Calculated properties

1. InGaZnO4 (P2/m), Al on Ga's site next to N on O's site, with its cations ordered, in its lowest form at each charge: r2SCAN (remark: the pair may not be bound; the supercell may bias an open shell's anisotropy; not checked against measurements) lowest eigenvalue of the elastic dipole tensor in charge state 0 (positive for lattice expansion) -2.3 eV, intermediate eigenvalue of the elastic dipole tensor in charge state 0 (positive for lattice expansion) -1.3 eV, largest eigenvalue of the defect force-dipole tensor at charge 0 (positive when the defect expands the lattice) -1.2 eV
2. Si(001) with an overlayer of Si3N4, Si atom (bonded to 4 N at 1.66 to 1.78 Å; 3.4 Å into the amorphous Si3N4 from the interface) in a stack: PBEsol ΔSCF on HSE06 geometries (remark: atoms' shifts narrowly missed their lab check; one small model of the interface; the frozen core made Si's shifts 12% too large in test molecules; includes this model's interface dipole) Si 2p BE shift (reference: mean Si⁰ peak position inside the Si layer) 1.92 eV, Si 2p binding-energy shift in the initial-state approximation, referenced to the mean line inside the silicon 0.63 eV, electronic relaxation contribution to the Si 2p BE shift from the average over interior atoms of the silicon layer 1.29 eV
3. N on O's site in amorphous In-Zn oxide (In:Zn = 1:2), at an O site originally bonded to Zn at 1.95 Å, Zn at 2.03 Å, In at 2.12 Å, In at 2.51 Å: HISS (remark: a learned potential made the glass; not checked against measurements, and a related check on crystals missed; a single hole may be bound too weakly; one site in one model; includes a lasting rearrangement of the glass) (+1/0) thermodynamic transition level below the conduction band edge 1.27 eV, (+1/0) thermodynamic transition level above the valence band edge 1.85 eV
4. bare cobalt(0001), reaction Ru(tmm)(CO)3 → Ru(tmm)(CO)2* + CO* (Ru(tmm)(CO)3 = tricarbonyl(trimethylenemethane)ruthenium) at a full inhibitor layer of ethanol (bound by EtOH → C2H5O* + ½ H2; 5.4 per nm²), 1.47 nm² supercell, gas pressure 10 Pa: transition-state theory on optB88-vdW//r2SCAN+rVV10 (remark: not checked against measurements; a spectator ligand has slipped on or left its metal; from a constrained structure, not a true saddle; the inhibitors move aside, over an unknown barrier; the product can fall back, so it assumes a further step that takes 1 s; the top may be a constrained point on the way into the layer; with estimated vibrations) log10(r_net / s⁻¹) per site at 150 °C, competing reactions neglected -17.3, log10(r_net / s⁻¹) per site at 250 °C, competing reactions neglected -16.9, log10(r_net / s⁻¹) per site at 350 °C, competing reactions neglected -16.7
5. Zr on Se's site in free-standing monolayer 1T-ZrSe2: dielectric-dependent range-separated hybrid r2SCAN (remark: depends on the cell's size; the same atoms are lower as another defect; such values missed their lab check) (0/−1) thermodynamic transition level above the valence band edge 1.57 eV, (0/−1) thermodynamic transition level below the conduction band edge 0.25 eV, (0/-1) charge transition level relative to the vacuum level -4.93 eV
6. an O vacancy near the interface of amorphous Al2O3 on amorphous InGaZnO4, 5.1 Å into the amorphous Al2O3 from interface 1, total charge +1, reaction: H in the O vacancy → the vacancy + H on a nearby anion: HISS (remark: one path at one site in one model; not checked against measurements) barrier for the forward reaction 2.58 eV, E_a,rev 0.72 eV, total-energy change from initial to final state 1.87 eV
7. splitting of CH3NH* into CH3* and NH* on the TaSi2(10-12) surface with silicon as the outermost layer: harmonic transition-state theory on rev-vdW-DF2 (remark: this method missed its lab check on barriers; the surface itself rearranges) log10 of the forward rate constant in s⁻¹ at 200 °C -7.7, log10 of the forward rate constant in s⁻¹ at 300 °C -3.9, log10 of the forward rate constant in s⁻¹ at 400 °C -1.1, log10 k_b (s⁻¹ per site, unit coverages) at 300 °C -11.0
8. amorphous InGaZnO_x (In/Ga/Zn molar ratio 2/1/1), O atom (neighbours Zn at 2.01 Å (which has 4 O), In at 2.17 Å (5 O), In at 2.19 Å (5 O), In at 2.42 Å (5 O); 2.49 Å from the defect) at an O vacancy holding two H (charge 0; as two H on metals; the missing O was bonded to 2 In and 2 Zn; nearest metals Zn at 2.0 Å, In at 2.1 Å, In at 2.2 Å, Zn at 2.5 Å and Zn at 3.4 Å): LAK ΔSCF on r2SCAN geometries (remark: not checked against measurements; a learned potential made the glass) O 1s core-level binding energy shift relative to the O average in the defect-free film -0.23 eV
9. zinc-blende InSb (F-43m), interstitial H: r2SCAN+rVV10 with HSE06 band edges + a hydrogenic model with r2SCAN's band mass (remark: an unsure finite-size correction; spin-orbit coupling matters here, and is left out; this method missed its lab check) (+1/0) thermodynamic transition level above the valence band edge 0.36 eV, (+1/0) thermodynamic transition level below the conduction band edge 0.00 eV
10. vanadium trialuminide (No. 139), Al on the vanadium site, TiAl3 prototype, Pearson symbol tI8: r2SCAN + dilute-defect thermodynamics (remark: not checked against measurements) low-T effective defect formation energy, E_f^eff, for the on-stoichiometry crystal 1.98 eV
11. substrate-free HfO2 film 5 cation layers thick, cut parallel to the (110) plane of the tetragonal P42/nmc crystal, pristine surface, fixed symmetry, indexed using lattice parameters 3.6, 3.6 and 5.2 Å: one-shot HSE06 on r2SCAN+rVV10 orbitals and geometries (remark: not checked against measurements; keeps its phase only while its symmetry is held; the k-mesh can miss a band edge) χ (bulk CBM, two-surface average) 2.65 eV
12. gallium nitride, As incorporated on the N sublattice next to a N vacancy defect, most favourable atomic arrangement for each defect charge: DD-r2SCAN (remark: not checked against measurements) lowest of the three principal elastic dipole components, charge +1, Fermi level pinned to the VBM (positive = lattice dilation) 16.2 eV, middle eigenvalue of the elastic dipole tensor, charge state +1, E_F at the valence band maximum (positive for lattice expansion) 22.5 eV, largest elastic dipole eigenvalue at charge +1, Fermi energy at the valence-band maximum (positive if the lattice expands) 23.5 eV
13. the aqueous equilibrium [CrF5(H2O)]²⁻ + F⁻ ⇌ [CrF6]³⁻ + H2O: r2SCAN-D4/SMD//B3LYP-D4 with 12 explicit outer waters (remark: the same calculation in ωB97M-V/SMD missed its lab check; the method's mean absolute error on like measurements is 1.9 log units) log K for binding at 25 °C -2.7
14. monoclinic gallium oxide, N incorporated on the O sublattice next to an O vacancy defect, lowest-energy state along the hop path: DD-r2SCAN (remark: a rival form or path lies close; not checked against measurements) relaxation volume of the defect with charge -1, electron chemical potential at the VBM 0.9 Å³, relaxation volume for q = -1, E_F at the CBM -6.3 Å³
15. palladosilicide (palladium silicide), structure optimized with r2SCAN: r2SCAN ρλ along the a axis at constant λ 21.9 ×10⁻¹⁶ Ω m², (ρ₀λ)_c, constant mean free path 14.3 ×10⁻¹⁶ Ω m², ρλ product (constant mean free path, from the direction-averaged conductivity) 18.6 ×10⁻¹⁶ Ω m²
16. gas-phase reaction W(vinyl)Cl5 → WCl5 + vinyl: a collision-limit estimate on ωB97M-V//PBE0-D3(BJ) (remark: not checked against measurements; spin-orbit coupling is treated only roughly) log10 of the upper-bound first-order rate constant (s⁻¹) in the high-pressure limit at 200 °C 6.1, log10 of the upper-bound first-order rate constant (s⁻¹) in the high-pressure limit at 300 °C 8.3, log10 of the upper-bound first-order rate constant (s⁻¹) in the high-pressure limit at 400 °C 9.8
17. cubic diamond (carbon), interstitial Cu: r2SCAN with HSE06 band edges (remark: a lower state may be missing) zero-phonon line (ZPL) for hole capture at q = 0 3.17 eV, E_rel (h⁺ capture at q = 0) 0.39 eV, average phonon energy for hole capture in charge state 0 70 meV, classical barrier for nonradiative hole capture in charge state 0 4.94 eV, full width at half maximum of the emission band at 300 K for hole capture at charge 0 0.42 eV
18. the reaction SiHF3* → SiHF2* + F* on Ru/Si-terminated CsCl-type RuSi(110): harmonic transition-state theory on RPBE//rev-vdW-DF2 (remark: the barrier may be too low, as DFT didn't follow the whole path; it probably has a faster way to split; DFT didn't follow the whole path) log10 k_b (s⁻¹ per site, unit coverages) at 300 °C -1.2, log10 of the probability of reaction per surface impingement from the gas at 300 °C -16.5
19. aluminum nitride, Ca incorporated on the Al sublattice, most favourable atomic arrangement for each defect charge: r2SCAN (remark: not checked against measurements) lowest of the three principal elastic dipole components, charge -1, Fermi level pinned to the VBM (positive = lattice dilation) 7.6 eV, middle eigenvalue of the elastic dipole tensor, charge state -1, E_F at the valence band maximum (positive for lattice expansion) 21.8 eV, largest elastic dipole eigenvalue at charge -1, Fermi energy at the valence-band maximum (positive if the lattice expands) 21.8 eV
20. copper dialuminide (No. 140), H_i-N_i defect pair, theta phase, 96-site supercell, separated by 1.03 Å with 2 neighboring host atoms in common, H and N adjacent to 3 and 3 Al respectively: r2SCAN (remark: not checked against measurements) binding energy of the complex (positive if association is favoured) -1.184 eV
21. Mo atom occupying an Pd site in amorphous Pd80Si20, average over sites: PBEsol on r2SCAN geometries (remark: not checked against measurements; a learned potential made the glass) formation energy of the substitutional atom, bulk Mo and Pd references 1.23 eV
22. SiFI* on the Ni-terminated δ-Ni2Si(100) surface (axes b < a < c): rev-vdW-DF2 (remark: an adsorbate has partly split) nearest surface Ni distance from adsorbate Si 2.17 angstrom, shortest Si(adsorbate)–Si(surface) bond length 2.88 angstrom, nearest surface Ni distance from adsorbate I 2.59 angstrom, F–Si bond length in the adsorbate 1.61 angstrom, Si–I bond length in the adsorbate 2.99 angstrom
23. RuCpEt(CO)2 adsorbed on Si(100)-(2×1), with one H on each dimer atom, molecularly adsorbed at 0.85 per nm²: RPBE-D3//r2SCAN+rVV10 (remark: not checked against measurements) electronic adsorption energy ΔE_ads, exothermic negative -0.47 eV
24. (100) surface of TiN, initially bare, with 11.2 fluorine atoms added per square nanometer, recoil ejection of F from the surface, fluorine at the very top of the slab, attached through 1 F–Ti bond, recoiling perpendicularly outward, 0 K, 0.71 nm² cell: r2SCAN molecular dynamics (remark: not checked against measurements) minimum recoil kinetic energy needed to escape the surface 6.28 eV, recoil threshold energy normalised by the frozen-atom removal energy 1.13
25. gas-phase ion-pair formation e⁻ + SiHMeCl2 → SiHMeCl⁺ + Cl⁻ + e⁻: CCSD(T)//ωB97X-D3(BJ) (remark: not checked against measurements) E_th (thermochemical, 0 K) 8.55 eV
26. N on O's site in amorphous In-Ga-Zn oxide (In:Ga:Zn = 1:1:2), at an O site originally bonded to Ga at 1.90 Å, Zn at 2.08 Å, In at 2.09 Å, Zn at 2.25 Å: r2SCAN (remark: a learned potential made the glass; not checked against measurements, and a related check on crystals missed; a single hole may be bound too weakly; one site in one model; the holes would rather be in the valence band) (+1/0) thermodynamic transition level below the conduction band edge 1.48 eV, (+1/0) thermodynamic transition level above the valence band edge -0.16 eV
27. interstitial Cu in organosilicate glass (SiCOH), CH3/Si = 1/3, q = 0, average of the lowest-energy sites of the cells: r2SCAN (remark: the glass is a bond-switching model) Bader charge on the Cu atom 0.25 e, net spin magnetization 1 μ_B
28. CH3C(CH2)CH3* on W(110): RPBE//rev-vdW-DF2 (remark: the same calculation in rev-vdW-DF2 missed its lab check) adsorbate binding energy (negative = attractive) -0.50 eV, formation energy ΔE_f with respect to gaseous CH4 and H2 3.18 eV
29. gaseous AgS, name: silver monosulfide: ωB97M-V//ωB97X-D3(BJ) S 3p component of the MO hosting the attached electron after geometry relaxation of the anion 94 %, RMS radius of the excess-electron orbital in the relaxed anion 1.6 angstrom
30. SiH4* → SiH3* + H* on Mo(110) precovered with 8.0 O/nm², in-plane cell area 1.12 nm²: optB88-vdW//rev-vdW-DF2 (remark: the same calculation in rev-vdW-DF2 missed its lab check on clean surfaces' barriers; the layer rearranges into a higher form than its reference, and a lower one may exist; an adsorbed state may be short-lived; the top lies below the separated reactants or products) reverse E_a relative to isolated adsorbed products -0.22 eV
31. MgCu2-type SrAl2, structure optimized with r2SCAN: PBEsol + Boltzmann transport with a constant relaxation time (remark: the same calculation in r2SCAN missed its lab check on Hall coefficients for a constant mean free path) ordinary R_H (295 K, B → 0) 2.17 ×10⁻¹⁰ m³/C
32. rutile TiO2, (111) film strained 50% of the way to the lattice of IrO2, space group C2/m, the ideal rutile cell's axes a ≤ b: r2SCAN+rVV10 (remark: this method missed its lab check; its symmetry isn't settled; r2SCAN+rVV10 missed a lab check of how strain shifts anatase's soft mode; undoped rutile TiO2 comes out much too soft) a-axis soft-mode frequency 70 cm⁻¹, ω_soft (E ∥ b) 70 cm⁻¹, ω_soft (E ∥ c) 70 cm⁻¹, fractional soft-mode contribution to ε_ion along a 0.11, b-axis soft-mode contribution normalized to the b-axis ionic dielectric constant 0.11, soft-mode dielectric strength normalised to the sum over all polar phonons (E ∥ c) 0.51